Computed values

Ag4AlGa3Se8 [P1] by DFT-LDA (remark: doubtful: it includes the strain energy of another functional's geometry) → formation energy per atom -0.4 eV/atom